orthorhombic ZnSiN2, (100) face, film 10.5 angstroms in thickness by HSE06@PBE -> calculated smallest direct gap 3.481 eV
GeSn2N4 (P2_1/m, monoclinic), (010) face, film 8.3 angstroms in thickness by RPBE -> calculated smallest direct gap 0.163 eV
SnZnSe2 (R3m, rhombohedral), two-dimensional (2D) nanosheet, 2L by HSE06 -> calculated smallest direct gap 1.314 eV
tetragonal zircon BiVO4, (110) face, film 7.7 angstroms in thickness by HSE06 -> calculated smallest direct gap 3.430 eV
Ca3SnH2 (Cmcm, orthorhombic) by HSE06@PBE -> calculated smallest direct gap 0.650 eV
BiSbSe3 (Pnma, orthorhombic) by WC -> calculated smallest direct gap 0.898 eV
InYAl2N4 (P3m1), (11-20) surface, 5.1 Å film by PBE0@PBE -> calculated smallest direct gap 2.523 eV
B2CSe (R3m, rhombohedral), two-dimensional (2D) nanosheet, 2L by rev-vdW-DF2 -> calculated smallest direct gap 2.638 eV
wurtzite MgTe, (11-20) face, film 13.8 angstroms in thickness by HSE06 -> calculated smallest direct gap 3.410 eV; vs expt.: bulk MgTe (β, wurtzite, P63mc): band gap 3.49 eV (direct)
zincblende MgSe, (110) face, film 10.5 angstroms in thickness by HSE06@PBE -> calculated smallest direct gap 3.667 eV; vs expt.: bulk MgSe (zinc blende, F-43m): band gap 4.05 eV (300 K)
SnPtSe4 (P2/m, monoclinic), two-dimensional (2D) nanosheet, 2L by WC -> calculated smallest direct gap 0.899 eV
AlBAs2 (R3m) by r2SCAN -> calculated smallest direct gap 0.823 eV